Computed values

formula; symmetry; system; theory; remark; result
Cs2Pb2BrCl5; I4/mmm; -; DFT-PBEsol; -; CBM effective mass 0.23 m0
GaInSe2; #156; 2D slab, 3-layer stack; r2SCAN+D3(BJ); doubtful; ionization energy 5.98 eV
lonsdaleite (carbon); #194; (0001) surface plane, H-terminated 10.4 Å slab; HSE06@PBE; -; electron affinity χ 0.69 eV
Ru2YSi2; #139; (100) surface plane, 6.2 Å thick film; DFT-PBEsol; doubtful: the average over energy may be far from the value at the Fermi level itself, and can even change the other way; mean density of states in a window of roughly ±0.2 eV centred on EF 0.678 states/eV per atom
Cd4I3Br3Cl2; -; 2D slab; DFT-r2SCAN; -; "mean nearest-neighbor separation 2.795 Å; out-of-plane distance between the outermost atoms 3.620 Å; a-axis lattice constant 8.111 Å; b lattice parameter 8.130 Å; mean bond length at the I site for 3-fold coordination 2.966 Å; mean bond length at the Br site for 3-fold coordination 2.810 Å"
In5PAs4; Cm; Te substituting for As (site 1 of 4), 1 in 12; DFT-r2SCAN; doubtful: it includes the strain energy of another functional's geometry; substitution energy 0.51 eV
Fe3Co3Pd2PtNi3; Pm; -; EAM (force field); -; bulk elastic modulus 158 GPa
AlGaIn3P5; #160; (11-20) surface plane, 8.1 Å thick film; LAK; -; ionization energy 5.76 eV